Computed values

| formula | theory | remark | result |
|---|---|---|---|
| SrRuO₃(100)/SnO₂(100) interface | r2SCAN+rVV10 with HSE06 band edges | this method failed a lab check: a barrier's change between two metals on one substrate | n-type barrier height 0.00172 eV; p-type barrier height 2.85 eV |
| InGaAs₂(001) with an Y overlayer | r2SCAN with HSE06 band edges | this method failed a lab check: a barrier's change between two contacts on one III–V crystal; this method failed a lab check: a barrier's change between two nitrides or other such compounds on Si or Ge | n-type barrier height -0.351 eV; p-type barrier height 0.870 eV |
| In(101)/Bi₂MoO₆(110) interface | r2SCAN+rVV10 with HSE06 band edges | this method failed a lab check: a barrier's change between two metals on one substrate | n-type barrier height 0.109 eV; p-type barrier height 2.94 eV |
| NbAs₂(001)/Ca₃BiN(110) interface, lattice match 2 | r2SCAN+rVV10 with HSE06 band edges | this method failed a lab check: a barrier's change between two metals on one substrate | n-type barrier height 0.943 eV |